According to r2SCAN+rVV10, a surface N atom (bonded to 2 Si, and to O of the adsorbate; 0.2 Å below the adsorbate-free surface's top heavy atom) beside reacted O3 (split into O (on Si) and O2 (on N and Si)) on bare β-Si3N4(0001) (coverage 0.67 per nm²) (remark: the surface is metastable, as it has a lower form; other products may be lower) has a d_min(N–Si) of 1.70 angstrom, a distance from N to its farthest bonded Si neighbor of 1.81 angstrom and a length of the N-O bond to the adsorbed species of 1.39 angstrom.

According to r2SCAN+rVV10, an N atom (bonded to 3 Si of the surface) of reacted NF3 (split into N (on Si) and 3 × F (on Si)) on OH/H-terminated Si(100)-(2×1) (one of each per dimer, all OH on the same side of the dimer row) (coverage 0.85 per nm²) (remark: other products may be lower) has a shortest N–Si bond length to the surface of 1.72 angstrom, a d_max(N–Si_surf) of 1.84 angstrom and a height above the topmost non-hydrogen atom of the adsorbate-free surface of -2.0 angstrom.

According to r2SCAN+rVV10, an N atom (in H7NSi3; bonded to 3 Si, and to W of the surface) of reacted trisilylamine (split into H8NSi3 (on W) and H (on W)) on bare W(110) (coverage 0.88 per nm²) (remark: other products may be lower) has a d_min(N–Si) of 1.81 angstrom, a distance from N to its farthest bonded Si neighbor of 1.83 angstrom, an interatomic distance of the N-W bond (adsorbate to substrate) of 2.27 angstrom and a height above the topmost non-hydrogen atom of the adsorbate-free surface of 2.3 angstrom.

According to r2SCAN+rVV10, an N atom (bonded to 3 Si) of intact adsorbed trisilylamine on bare (001) surface of C54-TiSi2 (coverage 0.64 per nm²) (remark: the thin slab distorts; the surface is metastable, as it has a lower form; at best metastable, as a reacted form is lower; a bond of the surface opens) has a d_min(N–Si) of 1.71 angstrom, a distance from N to its farthest bonded Si neighbor of 1.80 angstrom and a height above the topmost non-hydrogen atom of the adsorbate-free surface of 2.8 angstrom.